Simulation summary

When a Li interstitial complexed with a Ti-on-Hf substitution in baddeleyite-type hafnium dioxide (charge 0, spin 1/2, about C1 symmetry, nucleus: Ti with 7 O at 2.02 to 2.41 Å and 1 Li at 2.31 Å, part of the defect and with the most spin) is calculated with r2SCAN on HSE06 geometries (remark: not checked against measurements), the CQ(⁴⁷Ti) is -50.2 MHz. We ran PBEsol on HSE06 geometries on Ti on Si's site next to interstitial C in 4H-SiC (P63mc) (4H polytype, charge -1, spin 1/2, on the quasi-cubic site of Si, about Cs symmetry, nucleus: Ti with 5 C at 1.91 to 2.09 Å, part of the defect, 1.91 Å from the atom with the most spin) (remark: not checked against measurements) and found that its CQ(⁴⁷Ti) is -44.4 MHz.